r2SCAN with HSE06 band edges predicts that Tm on Sr's site in SrZrF6 (space group Cmme) (remark: further charges may be stable) has a non-4f unpaired-electron count for net charge +1 of 0.00 and a non-4f unpaired-electron count for net charge 0 of 1. r2SCAN+rVV10 with HSE06 band edges gives Cl incorporated on the O sublattice (Cl_O) in massicot (lead(II) oxide) (in the growth that favours it most) (remark: further charges may be stable) a defect formation enthalpy with the Fermi energy at midgap of 1.03 eV. r2SCAN with HSE06 band edges gives F on the Se site (F_Se) in BaCuSeF (space group #129) (remark: further charges may be stable) a transition level (+/-) above Ev of 1.08 eV and a transition level (+/-) below Ec of 1.46 eV. HSE06 hybrid DFT predicts that C incorporated on the P sublattice (C_P) in CdSnSbP (space group #9) has an acceptor ionization energy (0/-) of 0.02 eV and an acceptor level (0/-) below Ec of 0.57 eV. r2SCAN+rVV10 with HSE06 band edges gives a Ho-site vacancy (V_Ho) in CsHoCdTe3 (space group #63) (remark: further charges may be stable; 4f levels left out) a transition level (+/-) above Ev of 0.50 eV, a transition level (+/-) below Ec of 1.69 eV, a triple acceptor level (2-/3-) above Ev of 1.13 eV and a triple acceptor level (2-/3-) below Ec of 1.07 eV. r2SCAN meta-GGA gives a complex of S incorporated on the N sublattice and an Al-site vacancy (S_N–V_Al) in wurtzite aluminum nitride (remark: S_N–v_Al can rearrange into a lower defect; v_Al can rearrange into a lower defect) an association energy ((S_N–V_Al)^+ formed from S_N^+ + V_Al^0, positive means attraction) of 2.07 eV, an association energy ((S_N–V_Al)^0 formed from S_N^+ + V_Al^-, positive means attraction) of 2.50 eV, an association energy ((S_N–V_Al)^- formed from S_N^+ + V_Al^2-, positive means attraction) of 2.94 eV and an association energy ((S_N–V_Al)^2- formed from S_N^+ + V_Al^3-, positive means attraction) of 3.35 eV. r2SCAN meta-GGA gives a complex of C incorporated on the O sublattice and an O-site vacancy (C_O–V_O) in α-quartz silica (space group #154) (remark: C_O–v_O(-1) has rearranged away from the named sites) an association energy ((C_O–V_O)^- formed from C_O^- + V_O^0, positive means attraction) of 1.74 eV. r2SCAN+rVV10 predicts that a random alloy of CdSe0.629S0.371 (space group #216) has a cell volume per atom of 27.1 Å³ per atom. r2SCAN meta-GGA gives the (10-10) surface of EuCo2Al9 (space group P6/mmm) (ending in half a plane of EuAl over 2 Al) an on-site magnetic moment μ of the outermost Eu atoms of 6.89 Bohr magnetons. r2SCAN meta-GGA predicts that a neutral In-site vacancy (V_In) in BaSr3In (space group #14) (In-rich) has an energy of formation of 1.58 eV. r2SCAN+rVV10 with HSE06 band edges gives an Al-site vacancy (V_Al) in ordered Ga0.2Al0.8Sb (space group #44) (site 4d at 0 0.4 0.0) (remark: further charges may be stable) a transition level (+/-) above Ev of 0.34 eV, a transition level (+/-) below Ec of 1.26 eV, a double acceptor level (-/2-) above Ev of 0.75 eV, a double acceptor level (-/2-) below Ec of 0.85 eV, a triple acceptor level (2-/3-) above Ev of 0.84 eV and a triple acceptor level (2-/3-) below Ec of 0.76 eV. r2SCAN+rVV10 gives SnAs2Te4 (space group R-3m) a monolayer electron affinity of 4.22 eV, a layer thickness between outermost atomic planes of 10.65 angstrom, a strain ε of the layer when freed from the bulk of -0.6 %, a d_interlayer (bulk) of 13.54 angstrom and a distance of closest approach between atoms of different layers of 3.81 angstrom.